An O atom (bonded to 1 In and 2 Zn; 2.59 Å from the defect) at interstitial H (charge -1; as H on metal; nearest metals Zn at 1.7 Å, Zn at 1.9 Å, In at 2.2 Å, Zn at 2.7 Å and Ga at 3.5 Å) in amorphous In-Ga-Zn oxide (In:Ga:Zn = 1:1:2) was studied in HSE06 on r2SCAN geometries (remark: such values missed their lab check; a learned potential made the glass; usually not the lowest form at this charge; the sign means little, as η is near 1), where its oxygen-17 quadrupolar coupling C_Q equals 4.25 MHz.

Within r2SCAN+rVV10//rev-vdW-DF2, cyclo[C(CH2CH3)(SiCl2)CHCHCHCH] adsorbed on Si-terminated NiSi2(111) (remark: the same calculation in rev-vdW-DF2 missed its lab check) is found to have a formation energy referenced to gas-phase CH4, SiH4, HCl and H2 of 4.75 eV.

Within rev-vdW-DF2, Ru in place of one Si atom 3.0 Å below the Co/Si-terminated CoSi(100) surface (remark: this method missed its lab check on pure metals) is found to have a segregation energy relative to the equivalent site 4.4 Å below the surface (negative if this site is favored) of -0.08 eV.

Within HSE06 (relaxed in HSE06), Cl interstitial in amorphous In-Ga-O (In:Ga = 1:5) (at a site where it is a chloride anion at net charge -1, Cl bound to Ga neighbors at 2.33 and 2.67 Å, electron chemical potential at the CBM, μ_Cl = ½μ(Cl2)) (remark: a learned potential made the glass; not checked against measurements; one site in one model) is found to have an energy of formation for charge state -1 of -1.11 eV.

Within RPBE + dilute-defect thermodynamics, the Os_{Si} defect in OsSi in Pm-3m (remark: not checked against measurements) is found to have an effective E_f of the defect in stoichiometric material at low T of 3.91 eV.

A V_{Si}-C_{Si} pair in Si (charge -1, spin 1/2, about Cs symmetry, nucleus: Si with 4 Si at 2.36 Å, 3.8 Å from the atom with the most spin) was studied in r2SCAN on HSE06 geometries (remark: the isotropic part lacks core polarization), where its isotropic part of the ²⁹Si hyperfine tensor equals -28.8 MHz and its anisotropic part b of the silicon-29 hyperfine interaction (where A∥ = a + 2b) equals -4.74 MHz.

An O atom (bonded to C, and to Zr of the surface; accepting an H bond from O) of intact adsorbed hexafluoroacetylacetone (enol) on hydroxylated m-ZrO2(-111) at a bridging OH coverage of 4.5 nm⁻² (areal coverage of 0.75 per square nanometer) was studied in PBEsol ΔSCF on r2SCAN+rVV10 geometries (remark: its lab check passed, but had no case like this; at best metastable, as a reacted form is lower; a bond of the surface opens), where its BE(O 1s) relative to E_vac of the surface prior to adsorption (single-line experimental calibration) equals 536.34 eV and its O 1s core-level shift with respect to the substrate line equals 1.51 eV.

surface-bound SiICH3 on PtSi (011) in the b < a < c axis setting, Si-terminated was studied in optB88-vdW//rev-vdW-DF2 (remark: the same calculation in rev-vdW-DF2 missed its lab check), where its formation energy referenced to gas-phase CH4, SiH4, HI and H2 equals -1.35 eV.

Within scalar-relativistic r2SCAN, an isolated Na⁰–La⁰ atom pair (lowest electronic state found, unrestricted calculation) is found to have a net number of unpaired spins at a separation of 1.1 Å of 4, a net number of unpaired spins at a separation of 1.3 Å of 2, a net number of unpaired spins at a separation of 1.8 Å of 2, a net number of unpaired spins at a separation of 2 Å of 2, a net number of unpaired spins at a separation of 2.2 Å of 2 and a net number of unpaired spins at a separation of 2.8 Å of 2.

Within r2SCAN on PBEsol geometries, the amorphous phase of W80P20 (melted and then quenched) (remark: a learned potential made the glass) is found to have an approximate relative weight of W states in the projected DOS at E_F of 98 % and an approximate relative weight of P states in the projected DOS at E_F of 2 %.

Within r2SCAN, a C_{O}-C_{O} pair in alpha-Al2O3 in R-3c (charge state +2) (remark: such values missed their lab check, which had only other elements) is found to have a defect-induced change in the 2p binding energy of one aluminum atom 3.5 Å from the center of the defect (initial-state model, relative to the perfect crystal) of 0.85 eV.

Within PBE0-D3(BJ)//ωB97X-D3(BJ), the gas-phase dissociative electron attachment e⁻ + HfCp(NMe2)2 → HfCp(NMe2)⁻ + NMe2 (remark: not checked against measurements) is found to have a thermochemical threshold E_th(0 K) of 3.57 eV.

Within ωB97M-V//ωB97X-D3(BJ), the gas-phase Br-loss channel RuBr2(CO)4⁻ → RuBr(CO)4⁻ + Br (parent anion made up of loosely bound fragments) (remark: not checked against measurements) is found to have a 0 K dissociation energy of 1.68 eV.

Within HSE06 on r2SCAN geometries, an O atom (bonded to 3 In and 1 Zn at 2.11 to 2.23 Å) in non-crystalline In–Ga–Zn oxide with [In]:[Ga]:[Zn] = 3:1:2 (non-defective cell, melt-quench realization 3) (remark: such values missed their lab check; a learned potential made the glass) is found to have an oxygen-17 quadrupolar coupling C_Q of 2.65 MHz.

Within PBE0-D3(BJ), gaseous NbF5(SMe2) is found to have a shortest Nb-F distance, centre to ligand of 1.842 Å, a maximum centre–ligand Nb–F bond distance of 1.880 Å, an interatomic distance between the central niobium atom and the sulfur atom of the ligand of 2.733 Å, an IAO charge on the central Nb of 2.10 e and a net Bader charge on the Nb center of 3.09 e.

Within PBE0-D3(BJ), the gas-phase reaction RuCpEt(CO)2 → RuCpEt(CO) + CO (remark: this method missed its lab check) is found to have a BDE_298 of 160.0 kJ mol⁻¹ and a reaction entropy at 298 K and 1 bar of 150 J/(mol K).

Within PBEsol, AuCa in Cmcm (axes a < c < b) is found to have a lattice constant a of 3.930 Å, a lattice parameter b of 10.932 Å and a c-axis length of 4.557 Å.

splitting of chemisorbed SiH2N(CH3)2 into adsorbed SiHN(CH3)2 and a hydrogen adatom on Si-terminated NbSi2(10-12) was studied in rev-vdW-DF2 (remark: not checked against measurements), where its reaction energy with each species adsorbed separately equals -0.19 eV.

Within r2SCAN-D4/SMD//B3LYP-D4, the aqueous cleavage of the Ga-O bond of GaF2(H2O)-OGa(OH)2(H2O) (a cluster model of Ga2O3) by HF with H3O⁺ (3 further explicit waters, etchant at 1 mol/L, its parts already together, a path on which the metal first binds the new group) (remark: this method missed its lab check; the metal has fewer neighbors than in many solids, so may react far more easily than its film; the metal may hold too few waters; ωB97M-V's barriers on metals are below measured ones; forms with a further bridge, which can be much lower, were left out) is found to have a Gibbs free energy of activation ΔG‡ at 25 °C for the greatest climb from the reactants or any previously reached minimum of 41.2 kJ mol⁻¹ and a log10 k (Eyring, per bond, k in s⁻¹, 25 °C, 1 M preassociated etchant) of 5.6.

Within r2SCAN+rVV10, a freestanding (100)-oriented tetragonal HfO2 (P42/nmc) thin film with a thickness of 8 cation layers (reference cell for hkl: 3.6 × 3.6 × 5.2 Å, adsorbate loading per face: 3 H2O per 37 Å²) (remark: the same calculation in HSE06 missed its lab check; it may have no barrier to the lower form; some molecules are loosely bound and turn easily; sensitive to the arrangement of H; only metastable; the k-mesh can miss a band edge) is found to have an ionization energy (IE) from the bulk VBM to the mean vacuum level of the two faces of 6.55 eV.

Within LAK on r2SCAN geometries, an O atom (of a hydroxyl; neighbours Ga at 1.99 Å (which has 4 O), Zn at 2.03 Å (4 O), Zn at 2.15 Å (4 O); H at 0.969 Å; 0.97 Å from the defect) at interstitial H (charge +1; as a hydroxyl; nearest metals Ga at 2.4 Å, Zn at 2.4 Å, Zn at 2.6 Å, Ga at 3.2 Å and Zn at 3.4 Å) in non-crystalline In–Ga–Zn oxide with [In]:[Ga]:[Zn] = 1:3:6 (remark: such values missed their lab check; a learned potential made the glass) is found to have an oxygen-17 quadrupolar coupling C_Q of -6.59 MHz and a η_Q of 0.33.

Within binary-encounter-Bethe (BEB) theory on Hartree-Fock orbitals with an ωB97M-V threshold, gaseous Si(OH)2(OEt) (name: ethoxodihydroxosilicon) (remark: not checked against measurements) is found to have an electron-impact TICS at 8 eV of 0.0245 Å², an electron-impact TICS at 10 eV of 0.270 Å², an electron-impact TICS at 12 eV of 0.494 Å², an electron-impact TICS at 15 eV of 1.18 Å², an electron-impact TICS at 20 eV of 3.53 Å² and an electron-impact TICS at 30 eV of 7.61 Å².

Within scalar-relativistic r2SCAN, an isolated pair of neutral Sc and Au atoms (lowest electronic state found, the interaction energy over the bare nuclei's repulsion) (remark: not checked against measurements) is found to have a screening function Φ(R = 2.2 Å) of -0.000249.

clean C54-TiSi2(001) with adsorbed HCOOH (adsorbed as the whole molecule, 0.64 per square nanometre) was studied in r2SCAN+rVV10 (remark: the thin slab distorts; the surface is metastable, as it has a lower form), where its total Bader charge summed over the adsorbate atoms, net of nuclear charge equals -1.55 e and its work function shift upon adsorption equals -0.25 eV.